First-principles data

* O3RuSr (space group Imma), external pressure of 5 GPa: GGA-PBE (remark: doubtful: it includes the strain energy of another functional's geometry) ΔH relative to Cmcm -24.20 meV atom⁻¹